Computed values

HSE06 predicts that MnGeP2 (manganese germanium phosphide) (I-42d, No. 122) has a calculated smallest direct gap of 2.34 eV.
HSE06 gives Cu6GeWS8 (F-43m, No. 216) a calculated smallest direct gap of 1.68 eV.
HSE06 gives LaB2N3 (Cmc21, No. 36) a calculated smallest direct gap of 2.94 eV.
r2SCAN gives matlockite-type barium fluoride iodide (P4/nmm, No. 129) a calculated smallest direct gap of 4.52 eV.